1. Fe$_3$Ni$_4$As$_4$ (C2/m, monoclinic): r2SCAN E$_f$ -0.15 eV atom⁻¹